Calculated properties

1. (100) silicon substrate, originally bare with buckled dimers in a p(2×2) pattern, that has taken up 8.5 × 10¹⁴ Br atoms cm⁻², recoil ejection of Br from the surface, Br knocked outward at 0° to the surface normal, no atom higher, 1 Br-Si bond to the substrate, 1.18 nm² supercell at 0 K: r2SCAN molecular dynamics (remark: this method missed its lab check on differences between elements' cohesive energies) threshold recoil energy (at which the Br leaves as Br3Si) 3.58 eV